Computed values

| Compound | Case | Functional | Remark | Result |
|---|---|---|---|---|
| amorphous In-Ga-Zn-O (In:Ga:Zn = 3:2:1) | O atom (neighbours In at 2.07 Å (which has 5 O), In at 2.16 Å (5 O), In at 2.17 Å (5 O), In at 2.30 Å (5 O)), defect-free, quenched sample 6 | r²SCAN | not checked against measurements; a learned potential made the glass | initial-state O 1s binding-energy shift (relative to its element's mean in the defect-free film) 0.19 eV |
| amorphous In-Ga oxide (In:Ga = 1:2) | O atom (bonded to 1 In and 2 Ga; 2.58 Å from the defect) at interstitial H (charge -1; as H on metal; nearest metals In at 1.9 Å, In at 2.0 Å, Ga at 3.2 Å, Ga at 3.2 Å and In at 3.5 Å) | r²SCAN | not checked against measurements; a learned potential made the glass; usually not the lowest form at this charge; includes a lasting rearrangement of the glass; without the cell's charged background, about 0.2 eV higher per unit of positive charge; with the core hole its sign may differ | initial-state O 1s binding-energy shift (relative to its element's mean in the defect-free film) -0.31 eV; initial-state O 1s binding-energy shift (relative to the same atom without the defect) -0.21 eV |
| amorphous Ga-Zn oxide (Ga:Zn = 1:5) | O atom (bonded to 4 Zn; 3.87 Å from the defect) at an O vacancy with one H 2.3 Å away (charge -1; as H on metal; the missing O was bonded to 2 Ga and 1 Zn; the metals nearest to the vacant site are Ga at 1.6 Å, Ga at 1.8 Å, Zn at 2.5 Å, Zn at 2.9 Å and Zn at 3.3 Å) | r²SCAN | not checked against measurements; a learned potential made the glass; metals trap two of the electrons, and in HSE06 such forms are almost never as stable as charge +1; without the cell's charged background, about 0.2 eV higher per unit of positive charge; with the core hole its sign may differ | initial-state O 1s binding-energy shift (relative to its element's mean in the defect-free film) 0.28 eV; initial-state O 1s binding-energy shift (relative to the same atom without the defect) -0.04 eV |
| amorphous indium zinc oxide with an atomic In:Zn ratio of 2:1 | O atom (bonded to 4 In; 3.44 Å from the defect) at an O vacancy holding one H (charge -1; as H on metal; the missing O was bonded to 4 In; nearest metals In at 1.7 Å, In at 2.4 Å, In at 2.5 Å, In at 2.5 Å and Zn at 2.8 Å) | r²SCAN | not checked against measurements; a learned potential made the glass; it may ionize in a larger cell; metals trap two of the electrons, and in HSE06 such forms are almost never as stable as charge +1; includes a lasting rearrangement of the glass; without the cell's charged background, about 0.2 eV higher per unit of positive charge; with the core hole its sign may differ | initial-state O 1s binding-energy shift (relative to its element's mean in the defect-free film) -0.35 eV; initial-state O 1s binding-energy shift (relative to the same atom without the defect) 0.04 eV |
| amorphous indium gallium oxide with an atomic In:Ga ratio of 2:1 | O atom (bonded to 2 In and 1 Ga; to 1 In and 2 Ga without the defect; 2.35 Å from the defect) at an O vacancy (charge +2; the missing O was bonded to 3 In and 1 Ga; nearest metals Ga at 1.8 Å, In at 2.1 Å, In at 2.1 Å, In at 2.6 Å and Ga at 3.8 Å) | r²SCAN | not checked against measurements; a learned potential made the glass; includes a lasting rearrangement of the glass; without the cell's charged background, about 0.2 eV higher per unit of positive charge; with the core hole its sign may differ | initial-state O 1s binding-energy shift (relative to its element's mean in the defect-free film) 0.21 eV; initial-state O 1s binding-energy shift (relative to the same atom without the defect) 0.51 eV |
| amorphous In-Ga-Zn-O (In:Ga:Zn = 4:1:1) | O atom (bonded to 2 In, 1 Ga and 1 Zn; 3.18 Å from the defect) at interstitial H (charge -1; as a hydroxyl; nearest metals In at 2.6 Å, In at 2.6 Å, In at 2.7 Å, Ga at 3.1 Å and In at 3.1 Å) | r²SCAN | not checked against measurements; a learned potential made the glass; metals trap two of the electrons, and in HSE06 such forms are almost never as stable as charge +1; includes a lasting rearrangement of the glass; without the cell's charged background, about 0.2 eV higher per unit of positive charge; with the core hole its sign may differ | initial-state O 1s binding-energy shift (relative to its element's mean in the defect-free film) 0.12 eV; initial-state O 1s binding-energy shift (relative to the same atom without the defect) 0.20 eV |
| amorphous In-Ga-Zn-O (In:Ga:Zn = 3:1:2) | O atom (bonded to 3 Ga; 3.58 Å from the defect) at an O vacancy with one H 4.0 Å away (charge -1; as H on metal; the missing O was bonded to 2 In and 2 Zn; the metals nearest to the vacant site are In at 1.3 Å, In at 1.7 Å, In at 2.8 Å, Zn at 3.8 Å and Ga at 3.8 Å) | r²SCAN | not checked against measurements; a learned potential made the glass; metals trap two of the electrons, and in HSE06 such forms are almost never as stable as charge +1; without the cell's charged background, about 0.2 eV higher per unit of positive charge; with the core hole its sign may differ | initial-state O 1s binding-energy shift (relative to its element's mean in the defect-free film) 0.79 eV; initial-state O 1s binding-energy shift (relative to the same atom without the defect) -0.03 eV |
| amorphous In-Ga-Zn oxide (In:Ga:Zn = 3:1:1) | O atom (bonded to 4 In; 3.44 Å from the defect) at an O vacancy holding two H (charge +2; as one H on metal and a hydroxyl; the missing O was bonded to 1 In and 2 Ga; nearest metals Ga at 1.9 Å, Ga at 2.2 Å, In at 2.8 Å, In at 3.4 Å and In at 3.5 Å) | r²SCAN | not checked against measurements; a learned potential made the glass; without the cell's charged background, about 0.2 eV higher per unit of positive charge; with the core hole its sign may differ | initial-state O 1s binding-energy shift (relative to its element's mean in the defect-free film) 0.30 eV; initial-state O 1s binding-energy shift (relative to the same atom without the defect) 0.31 eV |
| amorphous gallium zinc oxide with an atomic Ga:Zn ratio of 5:1 | O atom (bonded to 3 Ga; 3.39 Å from the defect) at interstitial H (charge +1; as a hydroxyl; nearest metals Ga at 2.3 Å, Ga at 2.4 Å, Ga at 2.5 Å, Ga at 2.6 Å and Ga at 3.4 Å) | r²SCAN | not checked against measurements; a learned potential made the glass; includes a lasting rearrangement of the glass; without the cell's charged background, about 0.2 eV higher per unit of positive charge; with the core hole its sign may differ | initial-state O 1s binding-energy shift (relative to its element's mean in the defect-free film) 0.03 eV; initial-state O 1s binding-energy shift (relative to the same atom without the defect) 0.17 eV |
| amorphous InGaZnO4 | O atom (neighbours Ga at 1.83 Å (which has 4 O), Zn at 1.93 Å (4 O), Zn at 1.98 Å (5 O); 3.64 Å from the defect) at an O vacancy with one H 4.0 Å away (charge -1; as H on metal; the missing O was bonded to 1 In, 1 Ga and 1 Zn; the metals nearest to the vacant site are Ga at 1.4 Å, In at 1.7 Å, Zn at 2.2 Å, Zn at 3.3 Å and In at 3.5 Å) | r²SCAN | not checked against measurements; a learned potential made the glass; metals trap two of the electrons, and in HSE06 such forms are almost never as stable as charge +1; without the cell's charged background, about 0.2 eV higher per unit of positive charge; with the core hole its sign may differ | initial-state O 1s binding-energy shift (relative to its element's mean in the defect-free film) -0.38 eV; initial-state O 1s binding-energy shift (relative to the same atom without the defect) -0.63 eV |
| amorphous In-Ga-Zn oxide (In:Ga:Zn = 2:3:1) | O atom (neighbours Ga at 1.95 Å (which has 5 O), In at 2.09 Å (4 O), In at 2.32 Å (5 O), In at 2.39 Å (6 O); 2.66 Å from the defect) at an O vacancy holding one H (charge +1; as H on metal; the missing O was bonded to 2 In and 2 Ga; nearest metals Ga at 1.9 Å, Ga at 2.2 Å, In at 2.4 Å, In at 2.4 Å and Zn at 3.5 Å) | r²SCAN | not checked against measurements; a learned potential made the glass; without the cell's charged background, about 0.2 eV higher per unit of positive charge; with the core hole its sign may differ | initial-state O 1s binding-energy shift (relative to its element's mean in the defect-free film) 0.41 eV; initial-state O 1s binding-energy shift (relative to the same atom without the defect) 0.55 eV |
| amorphous In-Ga-Zn-O (In:Ga:Zn = 1:2:1) | O atom (bonded to 3 Ga; 3.64 Å from the defect) at an O vacancy holding one H (charge -1; as H on metal; the missing O was bonded to 1 In, 1 Ga and 1 Zn; nearest metals Ga at 1.8 Å, Zn at 2.1 Å, In at 2.6 Å, Zn at 3.0 Å and Ga at 3.2 Å) | r²SCAN | not checked against measurements; a learned potential made the glass; it may ionize in a larger cell; metals trap two of the electrons, and in HSE06 such forms are almost never as stable as charge +1; without the cell's charged background, about 0.2 eV higher per unit of positive charge; with the core hole its sign may differ | initial-state O 1s binding-energy shift (relative to its element's mean in the defect-free film) 0.42 eV; initial-state O 1s binding-energy shift (relative to the same atom without the defect) -0.06 eV |
| amorphous In-Zn oxide (In:Zn = 5:1) | O atom (neighbours Zn at 1.99 Å (which has 4 O), In at 2.09 Å (6 O), In at 2.18 Å (5 O), In at 2.41 Å (6 O); 2.6 Å from the defect) at interstitial H (charge -1; as H on metal; nearest metals In at 1.9 Å, In at 2.0 Å, In at 2.9 Å, In at 3.1 Å and In at 3.3 Å) | r²SCAN | not checked against measurements; a learned potential made the glass; usually not the lowest form at this charge; includes a lasting rearrangement of the glass; without the cell's charged background, about 0.2 eV higher per unit of positive charge; with the core hole its sign may differ | initial-state O 1s binding-energy shift (relative to its element's mean in the defect-free film) -0.23 eV; initial-state O 1s binding-energy shift (relative to the same atom without the defect) -0.55 eV |
| amorphous In-Ga-Zn oxide (In:Ga:Zn = 5:1:6) | O atom (bonded to 1 In and 3 Zn; 2.96 Å from the defect) at an O vacancy with one H 3.7 Å away (charge -1; as H on metal; the missing O was bonded to 2 In and 2 Zn; the metals nearest to the vacant site are Zn at 1.8 Å, In at 2.0 Å, Zn at 2.3 Å, In at 2.7 Å and In at 3.4 Å) | r²SCAN | not checked against measurements; a learned potential made the glass; it may ionize in a larger cell; metals trap two of the electrons, and in HSE06 such forms are almost never as stable as charge +1; without the cell's charged background, about 0.2 eV higher per unit of positive charge; with the core hole its sign may differ | initial-state O 1s binding-energy shift (relative to its element's mean in the defect-free film) 0.20 eV; initial-state O 1s binding-energy shift (relative to the same atom without the defect) -0.10 eV |
| amorphous Ga-Zn oxide (Ga:Zn = 1:1) | O atom (bonded to 1 Ga and 2 Zn; to 1 Ga and 3 Zn without the defect; 3.63 Å from the defect) at interstitial H (charge -1; as a hydroxyl; nearest metals Zn at 2.5 Å, Ga at 2.5 Å, Zn at 2.5 Å, Ga at 2.6 Å and Ga at 3.0 Å) | r²SCAN | not checked against measurements; a learned potential made the glass; metals trap two of the electrons; includes a lasting rearrangement of the glass; without the cell's charged background, about 0.2 eV higher per unit of positive charge; with the core hole its sign may differ | initial-state O 1s binding-energy shift (relative to its element's mean in the defect-free film) -0.54 eV; initial-state O 1s binding-energy shift (relative to the same atom without the defect) -0.78 eV |
| amorphous indium gallium oxide with an atomic In:Ga ratio of 1:5 | O atom (bonded to 3 Ga; 3.09 Å from the defect) at an O vacancy (charge +2; the missing O was bonded to 3 Ga; nearest metals Ga at 2.1 Å, Ga at 2.5 Å, Ga at 2.8 Å, Ga at 3.1 Å and Ga at 3.2 Å) | r²SCAN | not checked against measurements; a learned potential made the glass; without the cell's charged background, about 0.2 eV higher per unit of positive charge; with the core hole its sign may differ | initial-state O 1s binding-energy shift (relative to its element's mean in the defect-free film) 0.12 eV; initial-state O 1s binding-energy shift (relative to the same atom without the defect) 0.24 eV |
| amorphous gallium zinc oxide with an atomic Ga:Zn ratio of 1:2 | O atom (bonded to 2 Ga and 1 Zn; 3.83 Å from the defect) at an O vacancy (charge +2; the missing O was bonded to 4 Zn; nearest metals Zn at 2.2 Å, Zn at 2.6 Å, Zn at 2.8 Å, Ga at 3.1 Å and Zn at 3.3 Å) | r²SCAN | not checked against measurements; a learned potential made the glass; includes a lasting rearrangement of the glass; without the cell's charged background, about 0.2 eV higher per unit of positive charge; with the core hole its sign may differ | initial-state O 1s binding-energy shift (relative to its element's mean in the defect-free film) 0.06 eV; initial-state O 1s binding-energy shift (relative to the same atom without the defect) 0.01 eV |
| amorphous In-Ga-Zn-O (In:Ga:Zn = 1:4:1) | O atom (bonded to 2 In and 1 Ga; to 2 In and 2 Ga without the defect; 3.56 Å from the defect) at an O vacancy holding two H (charge +2; as one H on metal and a hydroxyl; the missing O was bonded to 3 Ga; nearest metals Ga at 1.5 Å, Zn at 2.9 Å, Ga at 3.0 Å, Ga at 3.0 Å and Ga at 3.0 Å) | r²SCAN | not checked against measurements; a learned potential made the glass; includes a lasting rearrangement of the glass; without the cell's charged background, about 0.2 eV higher per unit of positive charge; with the core hole its sign may differ | initial-state O 1s binding-energy shift (relative to its element's mean in the defect-free film) -0.26 eV; initial-state O 1s binding-energy shift (relative to the same atom without the defect) -0.09 eV |
| amorphous In-Ga-Zn-O (In:Ga:Zn = 10:1:1) | O atom (bonded to 2 In and 2 Zn; 2.26 Å from the defect) at an O vacancy (charge +2; the missing O was bonded to 3 In and 1 Zn; nearest metals In at 2.0 Å, Zn at 2.2 Å, In at 2.2 Å, In at 2.9 Å and Zn at 3.1 Å) | r²SCAN | not checked against measurements; a learned potential made the glass; includes a lasting rearrangement of the glass; without the cell's charged background, about 0.2 eV higher per unit of positive charge; with the core hole its sign may differ | initial-state O 1s binding-energy shift (relative to its element's mean in the defect-free film) 0.48 eV; initial-state O 1s binding-energy shift (relative to the same atom without the defect) 0.30 eV |
| amorphous In-Zn oxide (In:Zn = 1:3) | O atom (bonded to 3 Zn; 2.91 Å from the defect) at an O vacancy with one H 3.7 Å away (charge -1; as H on metal; the missing O was bonded to 4 Zn; the metals nearest to the vacant site are Zn at 1.3 Å, Zn at 1.7 Å, Zn at 1.7 Å, Zn at 2.8 Å and In at 3.3 Å) | r²SCAN | not checked against measurements; a learned potential made the glass; it may ionize in a larger cell; metals trap two of the electrons, and in HSE06 such forms are almost never as stable as charge +1; includes a lasting rearrangement of the glass; without the cell's charged background, about 0.2 eV higher per unit of positive charge; with the core hole its sign may differ | initial-state O 1s binding-energy shift (relative to its element's mean in the defect-free film) -0.68 eV; initial-state O 1s binding-energy shift (relative to the same atom without the defect) -0.18 eV |
| amorphous In-Ga oxide (In:Ga = 3:1) | O atom (bonded to 4 In; to 5 In without the defect; 2.74 Å from the defect) at an O vacancy holding one H (charge +1; as H on metal; the missing O was bonded to 3 In and 1 Ga; nearest metals Ga at 1.8 Å, In at 2.2 Å, In at 2.3 Å, In at 2.8 Å and Ga at 3.4 Å) | r²SCAN | not checked against measurements; a learned potential made the glass; without the cell's charged background, about 0.2 eV higher per unit of positive charge; with the core hole its sign may differ | initial-state O 1s binding-energy shift (relative to its element's mean in the defect-free film) 0.17 eV; initial-state O 1s binding-energy shift (relative to the same atom without the defect) 0.20 eV |
| amorphous indium gallium oxide with an atomic In:Ga ratio of 1:1 | O atom (bonded to 1 In and 2 Ga; 2.36 Å from the defect) at an O vacancy holding one H (charge +1; as H on metal; the missing O was bonded to 2 In and 2 Ga; nearest metals Ga at 1.6 Å, In at 2.2 Å, In at 2.3 Å, Ga at 2.6 Å and Ga at 3.6 Å) | r²SCAN | not checked against measurements; a learned potential made the glass; without the cell's charged background, about 0.2 eV higher per unit of positive charge; with the core hole its sign may differ | initial-state O 1s binding-energy shift (relative to its element's mean in the defect-free film) 0.60 eV; initial-state O 1s binding-energy shift (relative to the same atom without the defect) 0.52 eV |